Calculated properties

CaTm5MgS8 [P42/mmc] was studied in r2SCAN meta-GGA, where its formation energy per atom equals -2.25 eV/atom. Li2GeS3 [Imm2] was studied in r2SCAN+rVV10, where its formation energy per atom equals -1.01 eV/atom. Ba3SnS [Cmcm] was studied in r2SCAN+rVV10, where its formation energy per atom equals -1.34 eV/atom. Within r2SCAN meta-GGA, Al2TaN3 [P3m1] is found to have a formation energy per atom of -1.32 eV/atom. Tl5SrTiNbSe8 [Pc] was studied in r2SCAN+rVV10, where its formation energy per atom equals -0.94 eV/atom. Within r2SCAN meta-GGA, NbV4B6 [Cmmm] is found to have a formation energy per atom of -0.87 eV/atom. GaAl2N3 [Cmc2_1] was studied in r2SCAN meta-GGA, where its formation energy per atom equals -1.30 eV/atom. Within r2SCAN meta-GGA, CaNi2Al8 [Pbam] is found to have a formation energy per atom of -0.41 eV/atom. Within HSE06 hybrid DFT, Ga3AlN4 [Cm] is found to have a formation energy per atom of -0.79 eV/atom. Na12Sr2Ca(CN2)9 [P-3m1] was studied in r2SCAN meta-GGA, where its formation energy per atom equals -0.72 eV/atom. Within revTPSS, Fe3Cu [Fm-3m] is found to have a formation energy per atom of 0.17 eV/atom. Within r2SCAN+rVV10, Cs3Rb6Tl3Re12Te29Se [R3] is found to have a formation energy per atom of -0.47 eV/atom.